{"formula": "ordered Ba2.5Sr0.5Ti2O7", "sg": "Amm2", "xc": "rigid-ion Morse (force field)", "aggregate shear-wave velocity V_S [km/s]": 3.071, "elastic-constant Debye temperature T_D [K]": 423.0}
{"formula": "MgSeSiTe3Tl2", "sg": "Cm", "xc": "PET-OMat-S (machine-learned potential)", "aggregate shear-wave velocity V_S [km/s]": 1.237, "elastic-constant Debye temperature T_D [K]": 128.8}
{"formula": "BrI2Pt", "sg": "C2/c", "xc": "PET-OMat-S+D3(BJ) (machine-learned potential)", "aggregate shear-wave velocity V_S [km/s]": 1.306, "elastic-constant Debye temperature T_D [K]": 138.2}
{"formula": "Pd6Ni2AgSn3", "sg": "C2/m", "xc": "SevenNet-l3i5 (machine-learned potential)", "aggregate shear-wave velocity V_S [km/s]": 2.013, "elastic-constant Debye temperature T_D [K]": 267.0}
{"formula": "TiNbCo16 intermetallic", "sg": "C2/m", "xc": "MACE-MPA-0 (machine-learned potential)", "aggregate shear-wave velocity V_S [km/s]": 3.208, "elastic-constant Debye temperature T_D [K]": 472.4}
{"formula": "ordered FeTe0.75Se0.25S", "sg": "Cm", "xc": "PET-OMat-S (machine-learned potential)", "aggregate shear-wave velocity V_S [km/s]": 3.147, "elastic-constant Debye temperature T_D [K]": 400.7}
{"formula": "Zr3NbRu intermetallic", "sg": "R3m", "xc": "PET-OMAD-S (machine-learned potential)", "aggregate shear-wave velocity V_S [km/s]": 2.500, "elastic-constant Debye temperature T_D [K]": 312.7}
{"formula": "ordered Zn0.5Mg0.25Cd0.25S0.75Se0.25", "sg": "Pm", "xc": "PBEsol", "aggregate shear-wave velocity V_S [km/s]": 2.360, "elastic-constant Debye temperature T_D [K]": 281.1}